scalar-relativistic r2SCAN predicts that the Sc + Cs system (two neutral atoms in free space) (lowest-energy spin-unrestricted solution found) has a difference between the numbers of majority- and minority-spin electrons at 0.7 Å of 2, a difference between the numbers of majority- and minority-spin electrons at 0.8 Å of 2, a difference between the numbers of majority- and minority-spin electrons at 0.9 Å of 2, a difference between the numbers of majority- and minority-spin electrons at 1 Å of 4, a difference between the numbers of majority- and minority-spin electrons at 1.1 Å of 4 and a difference between the numbers of majority- and minority-spin electrons at 1.2 Å of 4.
scalar-relativistic r2SCAN gives an isolated pair of neutral Nb and Ru atoms (lowest electronic state found, spin-unrestricted) a difference between the numbers of majority- and minority-spin electrons at 0.3 Å of 3, a difference between the numbers of majority- and minority-spin electrons at 0.35 Å of 1, a difference between the numbers of majority- and minority-spin electrons at 0.45 Å of 3, a difference between the numbers of majority- and minority-spin electrons at 0.5 Å of 3, a difference between the numbers of majority- and minority-spin electrons at 0.6 Å of 3 and a difference between the numbers of majority- and minority-spin electrons at 0.7 Å of 3.
scalar-relativistic CCSD(T) gives the Cu + Cd system (two neutral atoms in free space) (lowest-energy spin-unrestricted solution found) (remark: unlike r2SCAN's) a difference between the numbers of majority- and minority-spin electrons at 0.8 Å of 1.
scalar-relativistic LDA gives the N + S system (two neutral atoms in free space) (lowest-energy spin-unrestricted solution found) (remark: unlike r2SCAN's) a difference between the numbers of majority- and minority-spin electrons at 0.15 Å of 1.
scalar-relativistic LDA predicts that the Ir + Pb system (two neutral atoms in free space) (lowest-energy spin-unrestricted solution found) (remark: unlike r2SCAN's) has a difference between the numbers of majority- and minority-spin electrons at 0.45 Å of 3.
scalar-relativistic r2SCAN gives the Tc + W system (two neutral atoms in free space) (lowest-energy spin-unrestricted solution found) a difference between the numbers of majority- and minority-spin electrons at 1.2 Å of 1, a difference between the numbers of majority- and minority-spin electrons at 1.3 Å of 1, a difference between the numbers of majority- and minority-spin electrons at 1.4 Å of 1, a difference between the numbers of majority- and minority-spin electrons at 1.5 Å of 1, a difference between the numbers of majority- and minority-spin electrons at 1.6 Å of 1 and a difference between the numbers of majority- and minority-spin electrons at 1.8 Å of 1.
scalar-relativistic r2SCAN predicts that the C + Ti system (two neutral atoms in free space) (lowest-energy spin-unrestricted solution found) (remark: spin-contaminated, so the true ground state's may differ) has a difference between the numbers of majority- and minority-spin electrons at 0.125 Å of 0.00, a difference between the numbers of majority- and minority-spin electrons at 0.15 Å of 0.00, a difference between the numbers of majority- and minority-spin electrons at 0.2 Å of 0.00, a difference between the numbers of majority- and minority-spin electrons at 0.25 Å of 0.00, a difference between the numbers of majority- and minority-spin electrons at 0.3 Å of 0.00 and a difference between the numbers of majority- and minority-spin electrons at 0.35 Å of 0.00.
scalar-relativistic ωB97M-V predicts that an isolated pair of neutral Mo and Ag atoms (lowest electronic state found, spin-unrestricted) (remark: unlike r2SCAN's) has a difference between the numbers of majority- and minority-spin electrons at 0.3 Å of 1, a difference between the numbers of majority- and minority-spin electrons at 1.2 Å of 1, a difference between the numbers of majority- and minority-spin electrons at 1.3 Å of 1, a difference between the numbers of majority- and minority-spin electrons at 1.4 Å of 1 and a difference between the numbers of majority- and minority-spin electrons at 1.5 Å of 3.